First-principles data

Q: What does BEEF-vdW give for the (10-10) surface of Sc6Zr2Ag (space group P-62m) (21.8 Å film)?
A: The work function is 3.7 eV.

Q: What does GGA-PBEsol give for a (100)-oriented surface of PdSc$_2$Si$_2$ (space group P4/mbm, no. 127) (film thickness 6.3 Å)?
A: The surface energy is 1.8 J/m².

Q: What does r²SCAN+rVV10 give for HfNbSn (space group I4/mmm, no. 139) (remark: doubtful: it includes the strain energy of another functional's geometry)?
A: The energy of formation is -0.4 eV per atom.

Q: What does r²SCAN give for CuNi$_3$ (space group Cmmm, no. 65)?
A: The density of states within about 0.4 eV of the Fermi level is 1.042 states/eV per atom, the spin polarisation near the Fermi level is -67.54 % and the largest spin moment on one atom is 0.702 μB.

Task: estimate the TPSS result for a (100)-oriented surface of CaO$_6$SrTi$_2$ (space group I$\bar{4}$2m, no. 121) (film thickness 10.8 Å).
Answer: ionization potential 6.2 eV

Q: What does r²SCAN give for BiCaO$_4$Sb (space group C2/m, no. 12)?
A: The energy of formation is -1.9 eV per atom.

Task: estimate the rev-vdW-DF2 result for an atomically thin sheet of S$_4$SnTa (space group P2$_1$/m, no. 11) (1-layer-thick film) (remark: doubtful).
Answer: density of states within about 0.2 eV of the Fermi level 0.230 states/eV per atom

Q: What does GGA-PBEsol give for the (11-20) surface of V4AuSiC2 (space group P-6m2) (4.4 Å film)?
A: The density of states within about 0.2 eV of the Fermi level is 0.658 states/eV per atom.

Q: What does GGA-PBEsol give for the (10-11) surface of V2Pd2C (space group R-3m) (9.8 Å film)?
A: The density of states within about 0.2 eV of the Fermi level is 0.840 states/eV per atom.

Task: estimate the GGA-PBEsol result for a ruthenium substitutional on cobalt (next to 4 Mn and 8 Ni) in Co$_2$FeMnNi$_4$ (space group P4/mmm, no. 123) (substitution level 1/8).
Answer: lattice constant a 3.470 Å, lattice constant c 7.140 Å, mean distance from the doped site to its 12 nearest neighbours 2.509 Å and change in volume per atom 0.932 %

Task: estimate the HSE result for a neutral nickel-site vacancy (next to 2 Pt and 6 Sn) in Ni$_3$Pt$_2$Sn$_4$ (space group P3m1, no. 156) (36-atom simulation cell, with respect to the elemental phases) (remark: doubtful: it includes the strain energy of another functional's geometry).
Answer: defect formation energy 1.1 eV

Task: estimate the r²SCAN+D3(BJ) result for Nb$_2$S$_8$TaW (space group Imm2, no. 44).
Answer: density of states within about 0.4 eV of the Fermi level 0.528 states/eV per atom

Task: estimate the LDA result for a (100)-oriented surface of ordered Hf$_{0.5}$Ti$_{0.5}$S$_2$ (space group P2$_1$, no. 4) (film thickness 11.6 Å).
Answer: ionization potential 6.2 eV

Task: estimate the GGA-PBEsol result for Ge substituting for Sb in Zr5Ga2Sb (space group Fmmm) (1 in 4).
Answer: density of states within about 0.4 eV of the Fermi level 1.116 states/eV per atom

Task: estimate the r²SCAN result for O$_6$RaSb$_2$ (space group P$\bar{3}$1m, no. 162).
Answer: theoretical smallest direct gap 3.719 eV

Q: What does r²SCAN+D3(BJ) give for Bi8Te3SeS2 (space group Pm)?
A: The mean distance from Se to its 3 nearest neighbours is 2.882 Å and the mean distance from Te to its 3 nearest neighbours is 3.049 Å.

Q: What does LDA give for Ta6AlGe (space group Pm-3)?
A: The density of states within about 0.4 eV of the Fermi level is 1.078 states/eV per atom.

Q: What does HSE give for an atomically thin sheet of ordered Ge$_{0.4}$Si$_{0.6}$C (space group Imm2, no. 44) (1-layer-thick film) (remark: doubtful)?
A: The work function is 4.7 eV.

Q: What does GGA-PBEsol give for TaV2Ge6 (space group C222)?
A: The energy of formation is -0.3 eV per atom.

Task: estimate the GGA-PBEsol result for neutral helium at an interstitial site in sodalite-type Al$_6$Cd$_4$O$_{12}$S (46-atom simulation cell, with respect to the elemental phases).
Answer: defect formation energy 0.3 eV

Task: estimate the GGA-PBEsol result for a (110)-oriented surface of Cu$_2$Ti$_3$ (space group I4/mmm, no. 139) (film thickness 6.5 Å).
Answer: density of states within about 0.2 eV of the Fermi level 1.072 states/eV per atom

Q: What does HLE17 give for MgZnSe2 (space group Pmn21) (remark: doubtful)?
A: The hole mass (harmonic mean over directions) is 0.518 m_e.

Q: What does r²SCAN+rVV10 give for a neutral Au-on-Zn antisite in Zr3RhNiAuZn3 (space group P3) (27-atom cell, from the pure elements) (remark: doubtful: it includes the strain energy of another functional's geometry)?
A: The defect formation energy is 0.0 eV.

Q: What does WC give for LaO$_6$Sr$_2$Ta (space group C2/m, no. 12)?
A: The volume is 15 Å³ per atom.

Task: estimate the BLYP result for AlB2-type ZrB2 (space group P6/mmm).
Answer: density of states within about 0.4 eV of the Fermi level 0.106 states/eV per atom

Task: estimate the WC result for the (0001) surface of Ni3Sn-type La3Al (space group P63/mmc) (10.7 Å film).
Answer: density of states within about 0.2 eV of the Fermi level 1.142 states/eV per atom

Q: What does optB86b-vdW+SOC give for Al$_5$Co$_2$IrNi$_2$ (space group P4mm, no. 99)?
A: The density of states within about 0.2 eV of the Fermi level is 0.433 states/eV per atom, the largest spin moment on one atom is 0.534 μB and the largest orbital moment on one atom, in size is 0.025 μB.

Task: estimate the LDA result for an atomically thin sheet of HoIS (space group Pmmn, no. 59) (1-layer-thick film).
Answer: net moment 1.3 μB per atom

Task: estimate the r²SCAN result for the (10-10) surface of Ti3Nb3GeSi2 (space group P-62m) (5.9 Å film).
Answer: surface energy 2.7 J/m²

Task: estimate the MACE-MPA-0+D3(BJ) (machine-learned potential) result for an aluminum substitutional on gallium in BrGaS (space group Pmn2$_1$, no. 31) (substitution level 1/8).
Answer: substitution energy -0.9 eV

Q: What does r²SCAN+rVV10 give for an iridium substitutional on cobalt in Co$_3$CuMg$_2$O$_8$ (space group R3m, no. 160) (substitution level 1/6)?
A: The net spin moment of the cell is 4 μB and the largest spin moment on one atom is 0.565 μB.

Task: estimate the rev-vdW-DF2 result for a substitutional sodium impurity in Au (substitution level 1/27) (remark: doubtful: it includes the strain energy of another functional's geometry).
Answer: substitution energy -0.6 eV